hexagonal MgCsCl3, +1.5% uniaxial strain along [0001], other dimensions held; GGA-PBE (remark: without LO-TO splitting); highest optical phonon frequency at Γ 352 cm^-1